Calculations on a (101)-oriented surface of AgCu4 (P4/mmm) (10.6 Å slab) with LDA yield a work function of 4.80 eV.
Calculations on a (010)-oriented surface of AgBa2Cu (P21/m) (4.6 Å slab) with r²SCAN yield a work function of 2.33 eV.
Calculations on a (110)-oriented surface of TaTi8 (I4/mmm) (6.1 Å slab) with vdW-DF-C09 yield a work function of 3.36 eV.
With HSE, we obtain for chlorine replacing fluorine in a sheet of titanium monofluoride (substituted fraction x = 1/18) a work function of 3.85 eV.
Calculations on the (11-20) surface of BaMgAgGa (R3m) (7.0 Å film) with r²SCAN yield a work function of 3.47 eV.
Calculations on a (110)-oriented surface of PdRhYZn (F-43m) (11.4 Å slab) with LDA yield a work function of 3.52 eV.
Calculations on a (11-20)-oriented surface of CCrMoN (P3m1) (4.2 Å slab) with GGA-PBEsol yield a work function of 4.25 eV.
With r²SCAN, we obtain for a (110)-oriented surface of RuZn4 (I4/m) (8.8 Å slab) a work function of 3.53 eV.